crystal & space group & case & functional & density of states within about 0.4 eV of the Fermi level [states/eV per atom] & spin polarisation near the Fermi level [%] & net spin moment of the cell [μB] & largest spin moment on one atom [μB] \\
\hline
hexagonal CoFe₁₁ & P6̄m2 & Al_Fe (site 6 of 6), Al doping level: 9.09% & LAK & 0.859 & -70.05 & 29.7 & 2.964 \\